Simulation summary

Q: What does DFT (r2SCAN) give for RbMnPuO6 (space group No. 149)?
A: The effective mass of electrons in the (001) plane is 5.0 mₑ.

Task: estimate the DFT (r2SCAN) result for Mg2Ru5AlP2 (space group No. 127).
Answer: elastic stiffness C11 283 GPa, elastic stiffness C12 128 GPa, elastic stiffness C13 127 GPa, elastic stiffness C33 364 GPa, elastic stiffness C44 102 GPa and elastic stiffness C66 95.4 GPa